First-principles data

RPBE//rev-vdW-DF2 run on Ru(CH3)Cp(CO)2 adsorbed on Ru(0001) precovered with 7.5 NH per nm², 1.59 nm² cell (remark: the same calculation in rev-vdW-DF2 missed its lab check on clean surfaces; the layer has a lower arrangement that the search missed) finished: adsorbate binding energy (negative = attractive) = 0.68 eV
DFT (r2SCAN) run on zircon-type ZrSiO4, silicon vacancy, net spin 1 μB at charge -1 and 0 μB at charge -2, in a metastable form at charge -1 (remark: one charge is never the lowest (negative U); such energies were too low in their lab check) finished: photon energy of vertical emission on electron capture at charge -1, if radiative = 1.52 eV, optical ionization energy (vertical) for electron detrapping from charge -2 = 4.55 eV, vertical optical emission energy, defect to valence band, charge -2 before capture = 0.69 eV, vertical photoionization energy for hole emission from charge state -1 = 3.71 eV
hybrid DFT (HSE06) run on wurtzite GaN, pair made of a phosphorus atom occupying a nitrogen lattice site and a gallium vacancy, net spin 1 μB at charge 0 and 0 μB at charge -1 (remark: the same atoms are lower as another defect; it has rearranged away from the named sites; one charge would lose its carrier to a band) finished: charge-state transition level (-1/0) referenced to the VBM = 3.45 eV, charge-state transition level (-1/0) under the CBM = -0.24 eV
DD-RSH-CAM run on Al3InP4 in P-43m, platinum atom occupying an indium lattice site, an ordered alloy finished: ZPL (h⁺ capture at q = -1) = 1.40 eV, Franck-Condon shift dFC for capture of a hole by a center of charge -1 = 0.29 eV, mean phonon energy of the q → q + 1 hole-capture transition with q = -1 = 34 meV, lower limit on the Huang–Rhys factor for hole capture by a center of charge -1 = 8.6, classical barrier ΔEb for non-radiative hole capture in the -1 charge state = 1.06 eV, peak photon energy emitted if hole capture by the -1 charge state is radiative = 1.11 eV
RPBE on r2SCAN geometries run on single interstitial P atom in a-W64B20N16, relaxed from the largest voids, mean over sites (remark: not checked against measurements; a learned potential made the glass) finished: solution energy referenced to bulk P = 0.01 eV
DFT-LDA run on Mn_Sc substitutional defect at the Σ11 (113)/[1-10] symmetric tilt GB in L1₂ Al3Sc, 0.9 solute atoms per nm² finished: magnetic moment of the Mn impurity = 2.52 μ_B
hybrid DFT (HSE06) run on wurtzite AlN, pair made of a boron atom occupying an aluminum lattice site and a nitrogen self-interstitial, charge 0, spin 1/2, about Cs symmetry, nucleus: Al with 5 N at 1.92 to 2.07 Å, 2.07 Å from the atom with the most spin (remark: the isotropic part lacks core polarization) finished: smallest-magnitude principal component of A(²⁷Al) = -9.08 MHz, intermediate-magnitude principal value of the ²⁷Al hyperfine tensor = -10.7 MHz, ²⁷Al principal hyperfine constant Aii (largest in magnitude) = -10.7 MHz
G0W0@ωB97X-D3(BJ)//ωB97X-D3(BJ) run on gaseous InMe2(iPr-amd), name: (N,N'-diisopropylacetamidinato)dimethylindium finished: IE of occupied level 1, numbered from the top with degenerate levels merged = 7.7 eV